Computed values

We ran vdW-DF3-opt2 on P_Si (site 8 of 9) in GeSi9Sn6 [Cm] (1 of 27 replaced) (remark: doubtful: it includes the strain energy of another functional's geometry) and found that its energy of substitution is 0.35 eV.
When Si_Sb (7-fold site) in Ba2Sb4Sn2Sr [C2/m] (1 of 16 replaced) is calculated with r2SCAN, the energy of substitution is 0.78 eV.